First-principles data

compound  symmetry  case  method  remark  result
TaAs  I4₁md  unsupported (001) film with a thickness of 4.1 nm, made, 28 atomic layers thick, inequivalent surfaces, Ta termination on top, in-plane current along the less conductive <100> direction at 300 K  RPBE on rescaled r2SCAN geometries  not checked against measurements; the relaxation wasn't fully converged  Sharvin conductance per unit width with EF shifted by -0.2 eV 13.8 G₀/nm; Sharvin conductance per unit width with EF shifted by -0.1 eV 11.4 G₀/nm; Sharvin conductance per unit width with EF shifted by +0.1 eV 5.64 G₀/nm; Sharvin conductance per unit width with EF shifted by +0.2 eV 6.00 G₀/nm
N at the Σ5 (001) twist grain boundary in fcc Ir  -  interstitial, 2.71 solute atoms per nm²  r2SCAN + Landauer transport  this method missed its lab check on pure metals' clean boundaries; may not be converged  increase in resistance-area product over the clean boundary -0.034 fΩ m²; AR 0.570 fΩ m²; 1 − T̄ (T̄ = mean electron transmission probability) 53.6 %; Landauer conductance per unit cross-sectional area 0.9400 ×10¹⁵ S/m²
elementary step *NH → *H + *N on the Al-terminated (100) surface of NiAl  -  -  rev-vdW-DF2  this method missed its lab check  Ea from the adsorbed reactant 1.59 eV
indium gallium oxide (amorphous, 1 In per 2 Ga)  -  O atom (bonded to 1 In and 2 Ga; to 1 In and 3 Ga without the defect; 3.05 Å from the defect) at an O vacancy (charge +2; the missing O was bonded to 2 In and 1 Ga; nearest metals In at 2.2 Å, In at 2.3 Å, Ga at 2.8 Å, Ga at 3.3 Å and Ga at 3.5 Å)  r2SCAN  not checked against measurements; a learned potential made the glass; includes a lasting rearrangement of the glass; without the cell's charged background, about 0.2 eV higher per unit of positive charge; with the core hole its sign may differ  O 1s binding energy shift in the initial-state approximation, relative to the O mean in the pristine film -0.07 eV; O 1s binding energy shift without final-state effects, relative to the same atom in the absence of the defect -0.32 eV
HCO adsorbed on Rh(211) precovered with 1.7 acac per nm²  -  1.78 nm² cell, acac: acetylacetonate  rev-vdW-DF2  this method missed its lab check on clean surfaces; the clean surface's cell may differ in width  adsorption energy relative to that on the clean surface (positive = destabilized) -0.01 eV
amorphous mixed oxide of indium, gallium and zinc in the atomic proportions 2:3:1  -  nearest metal to an H on metal at an O vacancy holding two H (charge +2)  LAK ΔSCF on r2SCAN geometries  not checked against measurements; a learned potential made the glass; some sites include a lasting rearrangement of the glass  1-standard-deviation spread of the Ga 2p XPS chemical shift over the 8 sites at which that atom is gallium 0.26 eV
β-Si₃N₄(0001) terminated with 6.0 NH₂ and 6.0 NH groups per nm²  -  reaction N-H* + SiH3(NsBu2) → N-SiH3* + HNsBu2 (first ligand exchange; NsBu2 = di-sec-butylamido), 1.50 nm² surface cell  r2SCAN+rVV10  not checked against measurements  reactant adsorption energy (negative if bound) -0.64 eV; reaction energy from separated reactants to separated products -0.42 eV; energy change on going from infinitely separated reactants to surface-bound products, before any desorb -0.64 eV; desorption energy of the gas-phase product 0.22 eV
α-cristobalite SiO2(101) with 4.9 single silanols per nm²  -  reaction O-H* + Si(OEt)4 + MeNH2 → O-Si(OEt)3* + EtOH + MeNH2 (first ligand exchange), 1.63 nm² cell  r2SCAN+rVV10  not checked against measurements  co-adsorption energy of both molecules before reaction, negative if bound -2.14 eV; reaction energy from separated reactants to separated products -0.77 eV; net energy change from isolated reactants to isolated products at the most favorable site examined -1.08 eV; energy change on going from infinitely separated reactants to surface-bound products, before any desorb -2.49 eV; combined desorption energy of both gaseous products 1.72 eV
NbSi₂  P6₂22  C40 crystal, stretched in the [0001] direction, cell otherwise free to relax  PBEsol  -  true tensile stress σ at ε = 1% 4.05 GPa; true tensile stress σ at ε = 2.5% 9.62 GPa; true tensile stress σ at ε = 5% 17.4 GPa; true tensile stress σ at ε = 7.5% 23.3 GPa; true tensile stress σ at ε = 10% 28.2 GPa; true tensile stress σ at ε = 12.5% 32.2 GPa
C on Si's site near the interface of nitrided SiO2 on the polar faces of 4H-SiC  -  0.9 Å into the amorphous SiO2 from interface 2, the C face, (000-1), of 4H-SiC against nitrided SiO2, at a site bonded to 1 C + 3 O  HSE06  one site in one model; a metastable level; includes a wider rearrangement of the stack; its depth differs with its charge; this method missed its lab check; includes rebonding  ΔQ (-1/-2) 18.4 amu^½ Å
WO₃  P2₁/c  substitutional Rh impurity at the W site  r2SCAN  -  Bader charge on Rh for defect charge state q = +1 2.06 e; Bader charge on Rh for defect charge state q = 0 2.09 e; Bader charge on Rh for defect charge state q = -1 1.99 e; Bader charge on Rh for defect charge state q = -2 1.86 e; Bader charge on Rh for defect charge state q = -3 1.72 e
Ta₂N  P3̄1m  Ge interstitial  optB86b-vdW on r2SCAN geometries  not checked against measurements; a lower, disordered structure isn't counted; it pushes an atom of N off its site  E_sol(Ge) vs. bulk Ge 5.14 eV
amorphous HfO₂ with a surface OH density of 6.7 nm⁻²  -  band of the Hf-O stretch of OH bonded to Hf and Mo (mixed with the skeletal bend at Mo bonded to Cl and four O; Hf-O stretch of O bonded to Hf and Mo; one mode per cell) at the reacting site after the step O-H* + MoO2Cl2 → O-MoO2Cl* + HCl, 1.2 nm² supercell  rev-vdW-DF2  one small patch, and a learned potential made the glass; the product may have lower forms  mean length of the bonds involved in the stretch 2.251 Å
4H-SiC  -  pair made of Si on the C site and a substitutional Mg impurity at the Si site, 4H polytype, charge +3, Cs symmetry, local vibrational mode: the 4th highest of 4, mostly of atoms other than the defect's Si, in a phonon gap  r2SCAN  -  fraction of the mode's kinetic energy localized on the defect's Si atom 0.03
AlCl3I adsorbed on Al/Cu-terminated θ-CuAl2(101)  -  -  rev-vdW-DF2  this method missed its lab check; some starts fell apart, so it may be short-lived  energy of formation from Al(s), HCl(g), HI(g) and H₂(g) -5.63 eV
an adatom of Ag on free-standing monolayer 1T-HfS2  -  -  rev-vdW-DF2  depends on the cell's size; not checked against measurements  binding energy of the free neutral atom to the sheet (positive if bound) 1.31 eV
corundum (Al₂O₃)  -  Pt interstitial, total spin moment of 1 μB in the +3 charge state and 0 μB in the +2 charge state  r2SCAN  the same atoms are lower as another defect; a lower electronic state was found; such energies were too low in their lab check  vertical emission energy for radiative electron capture at charge state +3 3.48 eV; vertical excitation energy from the defect level to the CBM, initial charge state +2 6.59 eV; vertical emission energy for radiative hole capture at charge state +2 0.56 eV; vertical absorption energy for exciting a valence band electron to the defect at charge +3 3.67 eV
a shorted capacitor of wurtzite Al0.67Sc0.33N (0001) between Ti-ended TiN(111) electrodes  -  8 cation planes thick, ordered alloy with zigzag chains of the rarer cation, rock-salt TiN strained to fit the film, abrupt single-domain model, with 1/3 H added for each outermost cation at its top interface, polarized toward the top interface  PBEsol with a finer k-mesh on r2SCAN+rVV10 geometries  the same calculation in HSE06 missed its lab check; the electrode is strained by up to 5.6%  electron injection barrier at the electrode from which the polarization points away 0.52 eV; EC − EF at the interface that the polarisation points towards 1.24 eV; hole barrier height for polarization directed away from the interface 2.36 eV; hole SBH at the interface on the head side of the polarization vector 1.65 eV
S-doped InN (P63mc, 1.39% of N sites substituted, 4.5×10²⁰ cm⁻³)  -  periodic neutral impurities, r2SCAN lattice of the undoped host, spin-orbit coupling neglected  TASK on r2SCAN geometries  not checked against measurements  EF relative to the CB edge (undoped host, rigid bands, equal number of added electrons) 1.173 eV; rigid-band density of states at the Fermi level of the undoped host at the same electron concentration 9.7e+20 per eV per cm³
scission of the Si–O bond of Si(C₆H₅)(OH)₂-OSiH₃, a cluster model of a low-κ film or a silane monolayer, by HF together with H₃O⁺ in water  -  with 3 extra water molecules treated explicitly, 1 mol L⁻¹ preassembled etchant, via an associative pathway  r2SCAN-D4/SMD//B3LYP-D4  this method missed its lab check  Gibbs free energy of association of the separated reactants into the reactant complex at 25 °C 14.1 kJ mol⁻¹; free energy of TS1 with respect to the isolated reactants at 25 °C (Si–F formation with 2 H transfers) 50.2 kJ mol⁻¹; Gibbs free energy of the first intermediate (adduct) relative to the separated reactants at 25 °C 25.2 kJ mol⁻¹; Gibbs free energy of the second transition state (H transfer) relative to the separated reactants at 25 °C 40.0 kJ mol⁻¹; Gibbs free energy of the second intermediate (adduct) relative to the separated reactants at 25 °C 38.8 kJ mol⁻¹; free energy of the third activated complex (H transfer) relative to the sum of the individual reactant free energies at 25 °C 40.1 kJ mol⁻¹
gas-phase abstraction Ni(EtCp)2 + F → Ni(cyclo[C(CHCH3)CHCHCHCH])(EtCp) + HF  -  -  transition-state theory with Eckart tunneling on r2SCAN-D4//ωB97X-D3(BJ)  not checked against measurements; in ωB97M-V at 300 °C it's limited by collisions, so only an upper bound; overstated, as the saddle lies below the reactants  log10 k_HPL at 100 °C (k in cm³/molecule/s) -9.3; log10 k_HPL at 200 °C (k in cm³/molecule/s) -9.2; log10 k_HPL at 300 °C (k in cm³/molecule/s) -9.2; log10 k_HPL at 400 °C (k in cm³/molecule/s) -9.2
Tl-doped Si₃Ge (P-4m2, 1.5×10²¹ cm⁻³, 12.5% of Ge sites substituted)  -  ordered alloy, periodically repeated neutral dopants, lattice constants fixed at the undoped r2SCAN values, no SOC  r2SCAN  not checked against measurements  free holes per dopant 1
clean (0001) surface of ruthenium  -  band of the symmetric N-H stretch of NH2 bonded to two Ru (one mode per cell) at the reacting site before the step NH2* → NH* + H* (earlier: NH2 is adsorbed alone), 1.0 nm² supercell  rev-vdW-DF2  not checked against measurements  integrated IR absorption intensity per cell, polarised along the surface normal 1.3 km/mol
h-BN  P6₃/mmc  pair made of a substitutional C impurity at the B site and a substitutional Be impurity at the B site, at the measured lattice, charge -1, spin 1/2, about Cs symmetry, nucleus: N with 1 C at 1.36 Å, 1 B at 1.41 Å and 1 Be at 1.56 Å, 1.36 Å from the atom with the most spin  r2SCAN on HSE06 geometries  -  e²Qq/h (¹⁴N) -2.79 MHz; N↑ − N↓ in the atom's Voronoi cell 0.026 electrons
TaN  P6̄m2  migration of the Rh interstitial  optB86b-vdW on r2SCAN geometries  not checked against measurements  migration energy in the (001) plane 2.35 eV; upper bound on the migration barrier for three-dimensional diffusion 3.79 eV; formation energy of the highest transition state for Rh migration, referenced to bulk Rh 13.19 eV
cubic ZnSe  -  pair made of a missing Se atom and a substitutional N impurity at the Se site, charge +1, Cs symmetry, local vibrational mode: the 3rd highest of 4, mainly a stretch of Zn-N  r2SCAN  the structure may be metastable in r2SCAN  fraction of the mode's kinetic energy localized on the defect's N atom 0.91; fraction of the mode's kinetic energy on a Zn atom 1.99 Å from the defect's N atom 0.06; angle between ⟨111⟩ and the displacement of the defect N atom 9 deg
SiO₂/Si₃N₄ stack  -  N atom (bonded to 3 Si at 1.66 to 1.84 Å; 2.8 Å from the defect's centre; 0.9 Å into the amorphous Si3N4 from the interface) at an O vacancy (charge -2; 0.4 Å into the amorphous SiO2 from the interface) in a stack  HSE06 ΔSCF  atoms' shifts narrowly missed their lab check; one small model of the interface; the carrier is trapped on other atoms nearby  N 1s core-level shift relative to the same atom in the defect-free structure -2.73 eV
the aqueous equilibrium [Cu(H2O)4]⁺ + C5H10NO2S⁻ ⇌ [Cu(C5H10NO2S)(H2O)2] + 2 H2O  -  ligand, in any protonation state: L-methioninate  ωB97M-V/SMD//B3LYP-D4 with 12 explicit outer waters plus a DLPNO-CCSD(T) correction found without them  the same calculation in ωB97M-V/SMD missed its lab check; the method's mean absolute error on like measurements is 2.3 log units  log10 of the complex formation constant at 25 °C 9.8
elementary step AlH(CH₃)₂* → Al(CH₃)₂* + H* over Al/Ir-terminated IrAl(110) with 3.9 Al adatoms per nm²  -  1.02 nm² surface supercell  RPBE//rev-vdW-DF2  no saddle was found on the path  maximum energy along the proposed path relative to the separately adsorbed products 0.62 eV; apparent barrier along the proposed path, referenced to the gas-phase reactant -1.33 eV
layered hexagonal AlN co-doped with 12.5 cat% Be and 12.5 cat% Hf, held flat  -  fully relaxed Al₃₆Be₆Hf₆N₄₈ supercell, one special quasi-random structure  r2SCAN  the same calculation in HSE06 missed its lab check  calculated VBM–CBM gap (counting any defect levels) 1.84 eV
amorphous mixed oxide of indium, gallium and zinc in the atomic proportions 3:1:1  -  O atom (bonded to 2 In and 2 Zn; 3.32 Å from the defect) at an O vacancy (charge 0; the missing O was bonded to 2 In and 2 Zn; nearest metals In at 1.6 Å, In at 1.8 Å, Zn at 2.3 Å, Zn at 2.5 Å and Zn at 3.2 Å)  LAK on r2SCAN geometries  such values missed their lab check; a learned potential made the glass; includes a lasting rearrangement of the glass  ¹⁷O quadrupolar coupling constant C_Q 1.68 MHz
gas-phase dissociative electron attachment e⁻ + SiMe2F(NHSiMe3) → SiMeF(NHSiMe3)⁻ + CH3  -  -  CCSD(T)//ωB97X-D3(BJ)  not checked against measurements  thermodynamic energy threshold E_thr at 0 K 2.69 eV